Calculated properties

Q: What does r2SCAN, against HSE06's band edges give for interstitial H in BaSr2BiIBr2 [P4/mmm]?
A: The donor ionization energy is 1.27 eV, the acceptor charge transition level referenced to the VBM is 0.22 eV, the depth ΔE of the deepest defect level from the closer of Ec and Ev is 0.22 eV and the formation energy of H_i⁺ at the VBM is 1.30 eV.

Task: estimate the r2SCAN, against HSE06's band edges result for interstitial H in Cu4PSe4I [I-4].
Answer: donor ionization energy 0.64 eV, acceptor charge transition level referenced to the VBM 0.52 eV, depth ΔE of the deepest defect level from the closer of Ec and Ev 0.52 eV and formation energy of H_i⁺ at the VBM 1.18 eV

Task: estimate the r2SCAN, against HSE06's band edges result for a H(i) center in orthorhombic BaO3Si.
Answer: donor ionization energy 2.09 eV, acceptor charge transition level referenced to the VBM 4.29 eV, depth ΔE of the deepest defect level from the closer of Ec and Ev 2.09 eV and formation energy of H_i⁺ at the VBM relative to H2 gas -2.26 eV

Task: estimate the r2SCAN+rVV10, against HSE06's band edges result for a H(i) center in AsSe2 [C2, No. 5].
Answer: donor ionization energy 0.91 eV, acceptor charge transition level referenced to the VBM 0.86 eV, depth ΔE of the deepest defect level from the closer of Ec and Ev 0.86 eV and formation energy of H_i⁺ at the VBM 0.64 eV

Q: What does r2SCAN+rVV10, against HSE06's band edges give for interstitial H in Be4PoTe3 [I-42m]?
A: The donor ionization energy is 1.67 eV, the acceptor charge transition level referenced to the VBM is 0.65 eV, the depth ΔE of the deepest defect level from the closer of Ec and Ev is 0.65 eV and the formation energy of H_i⁺ at the VBM is 1.55 eV.

Q: What does r2SCAN, against HSE06's band edges give for interstitial Ar in ZnSiN2 [P-4m2]?
A: The donor ionization energy is 2.46 eV and the depth ΔE of the deepest defect level from the closer of Ec and Ev is 1.66 eV.

Task: estimate the r2SCAN, against HSE06's band edges result for a F(i) center in O6Sc2W [P2/c, No. 13].
Answer: donor ionization energy 2.50 eV, acceptor charge transition level referenced to the VBM 2.15 eV and depth ΔE of the deepest defect level from the closer of Ec and Ev 2.15 eV

Task: estimate the r2SCAN+rVV10, against HSE06's band edges result for S on Cl's site in NaAgPdCl4 [Pcca].
Answer: donor ionization energy 1.77 eV, EA − EV of the dopant 1.38 eV and depth ΔE of the deepest defect level from the closer of Ec and Ev 1.19 eV

Task: estimate the r2SCAN+rVV10, against HSE06's band edges result for a H(i) center in Ag2As2Si [I-42d, No. 122].
Answer: donor ionization energy 0.09 eV, acceptor charge transition level referenced to the VBM 0.41 eV, depth ΔE of the deepest defect level from the closer of Ec and Ev 0.09 eV and formation energy of H_i⁺ at the VBM 1.47 eV

Task: estimate the r2SCAN, against HSE06's band edges result for an As(Se) center in CdCsScSe3 [Cmcm, No. 63].
Answer: donor ionization energy 1.79 eV, acceptor charge transition level referenced to the VBM 1.01 eV, depth ΔE of the deepest defect level from the closer of Ec and Ev 1.01 eV, photon energy ħω_max at the maximum of the defect emission band 0.88 eV and classical carrier capture barrier ΔEb 0.25 eV

Q: What does r2SCAN, against HSE06's band edges give for a Ga(Ge) center in GeLi2S4Zn [Pc, No. 7]?
A: The donor ionization energy is 3.12 eV, the EA − EV of the dopant is 0.86 eV and the depth ΔE of the deepest defect level from the closer of Ec and Ev is 0.86 eV.

Task: estimate the r2SCAN, against HSE06's band edges result for interstitial Cu in Bi2BeTa2O9 [Cc].
Answer: donor ionization energy 0.76 eV, acceptor charge transition level referenced to the VBM 3.39 eV and depth ΔE of the deepest defect level from the closer of Ec and Ev 1.42 eV

Q: What does r2SCAN, against HSE06's band edges give for a Cl(i) center in α-AlF3?
A: The donor ionization energy is 7.30 eV, the acceptor charge transition level referenced to the VBM is 5.46 eV and the depth ΔE of the deepest defect level from the closer of Ec and Ev is 5.05 eV.

Task: estimate the r2SCAN, against HSE06's band edges result for Zn on Bi's site in BiNbO4 [P-1].
Answer: donor ionization energy 3.13 eV, depth ΔE of the deepest defect level from the closer of Ec and Ev 0.71 eV and zinc acceptor depth relative to the valence band edge 0.71 eV

Task: estimate the r2SCAN, against HSE06's band edges result for Be on Al's site in AgAlSnSe4 [I-4].
Answer: donor ionization energy 1.67 eV, acceptor charge transition level referenced to the VBM 0.37 eV, depth ΔE of the deepest defect level from the closer of Ec and Ev 0.37 eV, acceptor-related photoluminescence band maximum ħω_max 1.74 eV and classical carrier capture barrier ΔEb 9.55 eV

Q: What does r2SCAN, against HSE06's band edges give for a H(i) center in wurtzite GaN?
A: The donor ionization energy is 0.51 eV, the depth ΔE of the deepest defect level from the closer of Ec and Ev is 0.51 eV, the acceptor charge transition level referenced to the VBM is 2.68 eV and the formation energy of H_i⁺ at the VBM is 0.31 eV.

Q: What does r2SCAN, against HSE06's band edges give for a H(i) center in In4S9Sb2 [P-3c1, No. 165]?
A: The donor ionization energy is 0.50 eV, the depth ΔE of the deepest defect level from the closer of Ec and Ev is 0.50 eV, the acceptor charge transition level referenced to the VBM is 0.96 eV and the formation energy of H_i⁺ at the VBM is 0.27 eV.

Q: What does r2SCAN, against HSE06's band edges give for a H(i) center in Be7HgTe8 [P-42m, No. 111]?
A: The donor ionization energy is 1.47 eV, the acceptor charge transition level referenced to the VBM is 0.74 eV, the depth ΔE of the deepest defect level from the closer of Ec and Ev is 0.74 eV and the formation energy of H_i⁺ at the VBM is 1.35 eV.

Q: What does a hydrogen-like model (on r2SCAN's band mass) give for interstitial Au in In3GaO6 [R-3] (remark: a hydrogen-like estimate)?
A: The donor ionization energy is 0.02 eV.

Q: What does r2SCAN+rVV10, against HSE06's band edges give for a H(i) center in O8S4Se3TeZr8 [P4mm, No. 99]?
A: The donor ionization energy is 0.13 eV, the acceptor charge transition level referenced to the VBM is 1.18 eV, the depth ΔE of the deepest defect level from the closer of Ec and Ev is 0.13 eV and the formation energy of H_i⁺ at the VBM is 0.38 eV.

Task: estimate the r2SCAN+rVV10, against HSE06's band edges result for a P(S) center in (C2H6)(S12) [R-3m, No. 166].
Answer: donor ionization energy 2.53 eV, acceptor charge transition level referenced to the VBM 2.19 eV, depth ΔE of the deepest defect level from the closer of Ec and Ev 1.07 eV, acceptor-related photoluminescence band maximum ħω_max 2.00 eV and classical carrier capture barrier ΔEb 5.27 eV

Q: What does r2SCAN, against HSE06's band edges give for a Sc(Zn) center in As2O4Zn [P42/mbc, No. 135]?
A: The donor ionization energy is 1.03 eV, the acceptor charge transition level referenced to the VBM is 3.46 eV and the depth ΔE of the deepest defect level from the closer of Ec and Ev is 1.03 eV.

Q: What does r2SCAN, against HSE06's band edges give for a F(i) center in BMg2O6Ta [Pnma, No. 62]?
A: The donor ionization energy is 3.54 eV, the acceptor charge transition level referenced to the VBM is 2.39 eV and the depth ΔE of the deepest defect level from the closer of Ec and Ev is 2.39 eV.

Q: What does r2SCAN, against HSE06's band edges give for interstitial H in Rb4Nb4Mo3O14 [P-6]?
A: The donor ionization energy is 1.31 eV, the acceptor charge transition level referenced to the VBM is 0.56 eV, the depth ΔE of the deepest defect level from the closer of Ec and Ev is 0.56 eV and the formation energy of H_i⁺ at the VBM is 2.01 eV.

Task: estimate the r2SCAN+rVV10, against HSE06's band edges result for interstitial H in MgInF3 [Pm-3m].
Answer: donor ionization energy 1.39 eV, acceptor charge transition level referenced to the VBM 2.28 eV, depth ΔE of the deepest defect level from the closer of Ec and Ev 1.39 eV and formation energy of H_i⁺ at the VBM 0.07 eV

Q: What does r2SCAN+rVV10, against HSE06's band edges give for a P(S) center in SZn [Pa-3, No. 205]?
A: The donor ionization energy is 1.44 eV, the EA − EV of the dopant is 0.98 eV and the depth ΔE of the deepest defect level from the closer of Ec and Ev is 0.98 eV.

Q: What does r2SCAN+rVV10, against HSE06's band edges give for interstitial H in In8AsP7 [F-43m]?
A: The donor ionization energy is 0.18 eV, the acceptor charge transition level referenced to the VBM is 1.09 eV, the depth ΔE of the deepest defect level from the closer of Ec and Ev is 0.18 eV and the formation energy of H_i⁺ at the VBM is 0.89 eV.

Task: estimate the r2SCAN, against HSE06's band edges result for a H(i) center in orthorhombic BaCu2Se2.
Answer: donor ionization energy 1.07 eV, acceptor charge transition level referenced to the VBM 0.84 eV, depth ΔE of the deepest defect level from the closer of Ec and Ev 0.84 eV and formation energy of H_i⁺ at the VBM 1.30 eV

Task: estimate the r2SCAN+rVV10, against HSE06's band edges result for interstitial H in HgBe4Te5 [I-4m2].
Answer: donor ionization energy 1.25 eV, acceptor charge transition level referenced to the VBM 0.66 eV, depth ΔE of the deepest defect level from the closer of Ec and Ev 0.66 eV and formation energy of H_i⁺ at the VBM 1.34 eV

Task: estimate the r2SCAN+rVV10, against HSE06's band edges result for a H(i) center in S2Zn [P-421m, No. 113] (remark: relaxed again to a c axis 19% shorter than its try's).
Answer: donor ionization energy 1.54 eV, acceptor charge transition level referenced to the VBM 1.14 eV, depth ΔE of the deepest defect level from the closer of Ec and Ev 1.14 eV and formation energy of H_i⁺ at the VBM 0.38 eV

Task: estimate the r2SCAN, against HSE06's band edges result for a C(N) center in chalcopyrite BeN2Si.
Answer: donor ionization energy 3.91 eV, EA − EV of the dopant 2.31 eV and depth ΔE of the deepest defect level from the closer of Ec and Ev 2.31 eV

Task: estimate the r2SCAN, against HSE06's band edges result for Ni on Cu's site in LiCuMgSiS4 [I-4].
Answer: donor ionization energy 2.49 eV, acceptor charge transition level referenced to the VBM 2.74 eV, depth ΔE of the deepest defect level from the closer of Ec and Ev 1.22 eV, acceptor-related photoluminescence band maximum ħω_max 2.18 eV and classical carrier capture barrier ΔEb 3.84 eV